Calculated properties

- monoclinic HfO2, sulfur incorporated on the oxygen sublattice (S_O), O site type: 3 × Hf at mean 2.08 Å, spin polarization 0 μB at q = +2 and 1 μB at q = +1: r2SCAN (remark: it has rearranged away from the named sites; one charge is never the lowest (negative U); such barriers missed their lab check, and real ones can be far lower) Marcus capture barrier (electron capture at charge +2) 0.10 eV
- c-Si, sulfur–nitrogen defect pair (S_Si–N_i), total spin moment of 0 μB in the +1 charge state and 1 μB in the 0 charge state: HSE06 (remark: depends on the cell's size; such barriers missed their lab check, and real ones can be far lower) Marcus capture barrier (electron capture at charge +1) 0.00 eV
- 4H-SiC [P63mc], Cl on C's site next to a vacancy of C, on the quasi-cubic site of C and the quasi-cubic site of C, net spin 0 μB at charge +3 and 1 μB at charge +2, in a metastable form at charge +3: HSE06 (remark: such barriers missed their lab check, and real ones can be far lower) Marcus capture barrier (electron capture at charge +3) 1.00 eV, classical capture barrier from the configuration-coordinate curves (hole capture at charge +2) 0.09 eV, Marcus capture barrier (hole capture at charge +2) 0.06 eV
- beta-Si3N4, vacancy–vacancy defect pair (V_N–V_Si), nitrogen site having 3 silicon neighbours, mean distance 1.74 Å, excess of spin-up over spin-down worth 1 μB at charge 0 and 0 μB at charge -1, charge 0 relaxed to a metastable form: HSE06 (remark: such barriers missed their lab check, and real ones can be far lower) Marcus capture barrier (hole capture at charge -1) 0.04 eV
- low quartz (SiO2), copper incorporated on the silicon sublattice (Cu_Si), total spin moment of 2 μB in the -1 charge state and 1 μB in the -2 charge state: r2SCAN (remark: such barriers missed their lab check, and real ones can be far lower) Marcus capture barrier (electron capture at charge -1) 0.66 eV, Marcus capture barrier (hole capture at charge -2) 2.47 eV